First-principles data

Cr2SbTe (space group P-6m2), (11-20) surface, 6.0 Å film by GGA-PBEsol => workfunction 4.43 eV
NiCu6 (space group C2/m), (100) surface, 8.4 Å film by LDA => workfunction 4.93 eV
Pd4Co3(100) slab (space group C2/m, monoclinic), 10.5 Å thin film by GGA-PBEsol => workfunction 4.70 eV
Sn, (110) film, about 12 Å thick by GGA-PBEsol => workfunction 4.42 eV
NiPd3(001) slab (space group C2/c, monoclinic), 6.6 Å thin film by GGA-PBEsol => workfunction 5.24 eV
InTl(11-20) slab (space group R-3m, rhombohedral), 5.2 Å thin film by r²SCAN => workfunction 3.93 eV
Hf2Te3S3, sheet by r²SCAN (remark: doubtful) => workfunction 4.86 eV
MgSb2(010) slab (space group P21/m, monoclinic), 10.1 Å thin film by GGA-PBEsol => workfunction 3.96 eV
NbPSe(001) slab (space group Immm, orthorhombic), 6.2 Å thin film by GGA-PBE => workfunction 5.03 eV
Co2LaGe2(101) slab (space group I4/mmm, tetragonal), 11.4 Å thin film by GGA-PBE => workfunction 4.39 eV
HfTiN (space group Pmn21), (100) surface, 6.2 Å film by LDA => workfunction 2.92 eV
Al2Ru, slab cut parallel to the (10-10) plane, roughly 15 Å in thickness, a {211} face of the cubic parent, outermost aluminum substituted with silicon by revPBE => workfunction 4.47 eV